Formula; Space group; System; Method; Remark; Result
wurtzite GaN; No. 186; complex formed by a nitrogen vacancy and a beryllium substitutional on gallium (V_{N}–Be_{Ga}), charge +1, spin 1/2, about C3v symmetry, nucleus: N with 1 Be at 1.71 Å and 3 Ga at 1.94 to 1.97 Å, 3.3 Å from the atom with the most spin, mean of 3 alike; DFT-HSE06; this charge is never the stable one; "isotropic part of the nitrogen-14 hyperfine tensor 1.47 MHz; ¹⁴N dipolar HFCC A_dip (A∥ = A_iso + 2A_dip) 0.35 MHz; quadrupolar coupling constant C_Q for nitrogen-14 -0.83 MHz; asymmetry parameter η 0.70; local spin population from Voronoi analysis 0.007 electrons; s contribution to the site's PAW-sphere spin magnetisation 0.001 electrons"
h-BN; -; complex formed by a boron antisite on the nitrogen site and an aluminum substitutional on boron (B_{N}–Al_{B}), at the measured lattice, charge -1, spin 1/2, about Cs symmetry, nucleus: N with 2 B at 1.41 Å and 1 Al at 1.77 Å, 3.13 Å from the atom with the most spin, mean of 2 alike; r²SCAN on HSE06 geometries; in a test radical the isotropic part was over 25% off the all-electron value; "isotropic part of the nitrogen-14 hyperfine tensor 5.46 MHz; ¹⁴N dipolar HFCC A_dip (A∥ = A_iso + 2A_dip) 1.02 MHz"